{"formula": "In4TeSeS2", "sg": "P3m1, No. 156", "case": "-1.5% equibiaxial strain in (0001)", "xc": "PBE+D3(BJ)", "lattice strain Δd/d0 of the (0001) planes [%]": 1.167}
{"formula": "Al4Zr2C5", "sg": "R-3m, No. 166", "case": "-0.75% equibiaxial strain in (0001)", "xc": "r²SCAN", "lattice strain Δd/d0 of the (0001) planes [%]": 0.307}
{"formula": "Mo2SSe3", "sg": "P-6m2", "case": "+0.75% biaxial strain in the (0001) plane", "xc": "PBE+D3(BJ)", "lattice strain Δd/d0 of the (0001) planes [%]": -0.293}
{"formula": "Cd3HgZn2Se6", "sg": "P3m1, No. 156", "case": "-0.75% equibiaxial strain in (0001)", "xc": "GGA-PBE", "lattice strain Δd/d0 of the (0001) planes [%]": 0.559}
{"formula": "Nb2CAs MAX phase", "case": "+2.4% equibiaxial strain in (0001)", "xc": "r²SCAN", "lattice strain Δd/d0 of the (0001) planes [%]": -1.826}
{"formula": "InGaSe2", "sg": "R3m", "case": "+1% biaxial strain in the (0001) plane", "xc": "PBE+D3(BJ)", "lattice strain Δd/d0 of the (0001) planes [%]": -0.696}
{"formula": "SnSi5C6", "sg": "P3m1, No. 156", "case": "-0.8% equibiaxial strain in (0001)", "xc": "GGA-PBE", "lattice strain Δd/d0 of the (0001) planes [%]": 0.180}
{"formula": "TaMoTe4", "sg": "P-6m2, No. 187", "case": "-1.2% equibiaxial strain in (0001)", "xc": "rev-vdW-DF2", "lattice strain Δd/d0 of the (0001) planes [%]": 0.821}
{"formula": "TaNbCN", "sg": "P3m1", "case": "+2.4% biaxial strain in the (0001) plane", "xc": "GGA-PBE", "lattice strain Δd/d0 of the (0001) planes [%]": -3.065}
{"formula": "Ti3Ta3C4Si2", "sg": "P3m1", "case": "+0.8% biaxial strain in the (0001) plane", "xc": "GGA-PBE", "lattice strain Δd/d0 of the (0001) planes [%]": -0.695}
{"formula": "InGa5SbAs5", "sg": "P3m1, No. 156", "case": "+1% equibiaxial strain in (0001)", "xc": "r²SCAN", "lattice strain Δd/d0 of the (0001) planes [%]": -0.384}
{"formula": "Cd2SeTe", "sg": "P3m1, No. 156", "case": "+3% equibiaxial strain in (0001)", "xc": "GGA-PBEsol", "lattice strain Δd/d0 of the (0001) planes [%]": -2.502}
{"formula": "AlB2-type yttrium diboride", "case": "+2.4% equibiaxial strain in (0001)", "xc": "GGA-PBE", "lattice strain Δd/d0 of the (0001) planes [%]": -0.967}
{"formula": "Ti2PbC", "sg": "P63/mmc", "case": "+0.75% biaxial strain in the (0001) plane", "xc": "GGA-PBEsol", "lattice strain Δd/d0 of the (0001) planes [%]": -0.386}
{"formula": "W4S3Se5", "sg": "P3m1, No. 156", "case": "+2% equibiaxial strain in (0001)", "xc": "r2SCAN+D3(BJ)", "lattice strain Δd/d0 of the (0001) planes [%]": -0.794}
{"formula": "2H-SiGe", "case": "-1.6% equibiaxial strain in (0001)", "xc": "GGA-PBEsol", "lattice strain Δd/d0 of the (0001) planes [%]": 0.510}